Computed values

compound & space group & case & theory & remark & result & experiment \\
\hline
trigonal Se & - & +1.6% (0001) biaxial strain, out-of-plane dimension fixed & PBEsol+D3 & - & lowest optical phonon at the zone centre (negative if imaginary) 131.2 cm⁻¹ & - \\
GeSi$_{2}$ & Imma & under an applied pressure of 3 GPa & Tersoff (force field) & - & lowest optical phonon at the zone centre (negative if imaginary) 159.6 cm⁻¹ & - \\
ordered W$_{0.5}$Mo$_{0.5}$SSe & P$\bar{6}$m2 & +3% (0001) biaxial strain, out-of-plane dimension fixed & GFN1-xTB (tight binding) & doubtful: it relaxed to a cell whose proportions differ from the given one's by over 8% & lowest optical phonon at the zone centre (negative if imaginary) 19.85 cm⁻¹ & - \\
In$_{5}$NP$_{2}$As$_{2}$ & R3m & - & PET-OMAD-S (machine-learned potential) & - & lowest optical phonon at the zone centre (negative if imaginary) 30.64 cm⁻¹ & - \\
lithium scandium oxide (LiScO$_{2}$) & Pnma & - & PBEsol & - & lowest optical phonon at the zone centre (negative if imaginary) 94.81 cm⁻¹; mean electronic relative permittivity 3.762; long-wavelength refractive index (mean over directions) 1.940 & - \\
Tl$_{3}$SbTe$_{3}$ & R3m & - & PBEsol & - & lowest optical phonon at the zone centre (negative if imaginary) 18.93 cm⁻¹ & - \\
Ti$_{2}$CN & P4/mmm & - & GFN1-xTB (tight binding) & - & lowest optical phonon at the zone centre (negative if imaginary) 228.6 cm⁻¹ & - \\
Ti4NbN5 & R-3m & - & GFN1-xTB (tight binding) & - & lowest optical phonon at the zone centre (negative if imaginary) 70.15 cm⁻¹ & - \\
ScSbSeTe$_{2}$ & Imm2 & - & PET-OMat-S (machine-learned potential) & - & lowest optical phonon at the zone centre (negative if imaginary) -57.61 cm⁻¹ & - \\
CaTi$_{2}$GeO$_{6}$ & Fm$\bar{3}$m & under an applied pressure of 6 GPa & CHGNet 0.3.0 (machine-learned potential) & - & lowest optical phonon at the zone centre (negative if imaginary) -313.3 cm⁻¹ & - \\
NbW2MoS8 & P-6m2 & - & GFN1-xTB (tight binding) & - & lowest optical phonon at the zone centre (negative if imaginary) 13.14 cm⁻¹ & - \\
SrPbTi2O6 & Pmm2 & +3% shear strain between [001] and [100] & r2SCAN & - & lowest optical phonon at the zone centre (negative if imaginary) 67.96 cm⁻¹; mean electronic relative permittivity 5.774; long-wavelength refractive index (mean over directions) 2.403 & Pb0.5Sr0.5TiO3 (alloy): refractive index 2.27 (film, at 532 nm) \\
lanthanum scandium titanium oxide (La$_{2}$ScTiO$_{6}$) & Pm & - & PET-OMat-S (machine-learned potential) & - & lowest optical phonon at the zone centre (negative if imaginary) 80.61 cm⁻¹ & - \\
cesium lanthanum chloride (CsLaCl$_{4}$) & R$\bar{3}$m & under an applied pressure of 4.5 GPa & PBEsol & - & lowest optical phonon at the zone centre (negative if imaginary) 49.73 cm⁻¹ & - \\
Al$_{3}$PAs$_{2}$ & P3m1 & biaxial ε$_{∥}$ = -2.4%, (0001) plane & PBEsol & - & lowest optical phonon at the zone centre (negative if imaginary) 62.16 cm⁻¹; mean electronic relative permittivity 9.042 & - \\
platinum nickel germanide (PtNi$_{3}$Ge$_{4}$) & R3 & - & MACE-MPA-0 (machine-learned potential) & - & lowest optical phonon at the zone centre (negative if imaginary) 60.58 cm⁻¹ & - \\
Cd$_{3}$Mg$_{3}$S$_{5}$Se & Pmm2 & - & SevenNet-0 (machine-learned potential) & - & lowest optical phonon at the zone centre (negative if imaginary) 45.41 cm⁻¹ & - \\
sodium bismuth oxide (NaBiO$_{3}$) & R3c & same cell size and shape as NaNbO$_{3}$ & MACE-MPA-0 (machine-learned potential) & - & lowest optical phonon at the zone centre (negative if imaginary) 142.6 cm⁻¹ & - \\
scandium aluminum oxide (ScAlO$_{3}$) & - & nanosheet & PBE & - & lowest optical phonon at the zone centre (negative if imaginary) -47.27 cm⁻¹ & - \\
Sr-Al compound SrAl$_{4}$ & I4/mmm & biaxial ε$_{∥}$ = +0.8%, (100) plane & r2SCAN & - & lowest optical phonon at the zone centre (negative if imaginary) 68.88 cm⁻¹ & - \\
ordered Hf$_{0.5}$Ti$_{2.5}$WC$_{4}$ & C2/m & - & PBE & - & lowest optical phonon at the zone centre (negative if imaginary) 86.65 cm⁻¹ & - \\
Lu-In compound LuIn$_{3}$ & Pm$\bar{3}$m & - & PBEsol & - & lowest optical phonon at the zone centre (negative if imaginary) 90.11 cm⁻¹ & - \\
β-Si$_{3}$N$_{4}$ & P6$_{3}$/m & +2.4% (0001) biaxial strain, out-of-plane dimension fixed & non-SCC DFTB (tight binding) & - & lowest optical phonon at the zone centre (negative if imaginary) 151.8 cm⁻¹ & - \\
zirconium nitride (ZrN) & P6$_{3}$/mmc & - & PBEsol & - & lowest optical phonon at the zone centre (negative if imaginary) 125.2 cm⁻¹ & - \\